Computed values

MACE-MPA-0 (machine-learned potential) run on Ge1 O8 Si2 Sn1 in P3 finished: lowest Γ-point phonon frequency excluding acoustic modes (imaginary reported as negative) = -64.07 1/cm
PW91 run on rutile PbO2, -1% axial strain in the [001] direction finished: strain energy = 0.705 meV/atom, stress along the uniaxial loading direction (positive for tension) = -1.442 GPa
DFT (PBEsol) run on Hf1 O8 Si1 Zr2 in I-4, at the lattice parameters of HfZr2TiO8 finished: calculated band gap = 4.01 eV
EAM (force field) run on Ag1 Al5 in C2/m finished: atomic volume = 16.6 Å^3/atom